Computed values

Mo3Co3Cu in R3m, rhombohedral
functional: r2SCAN
magnetic moment per atom: 0.67 μB per atom

CdZn2Te3 in P3m1, trigonal
functional: WC
calculated band gap E_g: 0.84 eV

Sr3PtAl2InPb2 in Amm2, orthorhombic
functional: r2SCAN
near-Fermi-level density of states (DOS, window half-width ≈ 0.2 eV): 0.380 states/eV per atom

TaCo6Ti5 in Cmmm, orthorhombic, at 5 gigapascals
functional: r2SCAN
remark: doubtful
magnetic moment per atom: 0.53 μB per atom

C16H2Br2F10N4 in P-1, triclinic, at 2 gigapascals
functional: vdW-DF2
calculated smallest valence-to-conduction band gap at the same k-point: 1.770 eV

Y2Zr2Se7 in C2/m, monoclinic
functional: r2SCAN
cell volume per atom: 32.4 Å^3/atom

ZnMg5Se4Te2 in P3m1, trigonal
functional: vdW-DF3-opt1
remark: doubtful: it includes the strain energy of another functional's geometry
formation energy: -1.01 eV per atom

RuPd2NiSi4 in Pm, monoclinic
functional: MACE-MPA-0 (machine-learned potential)
cell volume per atom: 13.8 Å^3/atom